At the r²SCAN level, a Si dangling bond with three C neighbors and an added H atom near the polar 4H-SiC/SiO2 interface in model 2 (distance from interface 1 0.8 Å, within 4H-SiC, (0001) Si-face in contact with SiO2) (remark: one site in one model; a lower structure may be missing; the same calculation in HSE06 missed its lab check) shows a binding energy (positive if bound) relative to interstitial H 7.2 Å into the 4H-SiC (Fermi level at the VBM of 4H-SiC) of 1.14 eV, a binding energy (positive if bound) relative to interstitial H 7.2 Å into the 4H-SiC (Fermi level at mid-gap of 4H-SiC) of 3.71 eV and a binding energy (positive if bound) relative to interstitial H 7.2 Å into the 4H-SiC (Fermi level at the CBM of 4H-SiC) of 2.64 eV.